Calculated properties

At the SevenNet-0 (machine-learned potential) level, Pb6OS5 (C2/m) shows a lowest optical phonon at the zone centre (negative if imaginary) of -108.0 cm⁻¹.
At the MACE-MPA-0 (machine-learned potential) level, SrNbO2S (P4/mmm) shows a lowest optical phonon at the zone centre (negative if imaginary) of -135.5 cm⁻¹.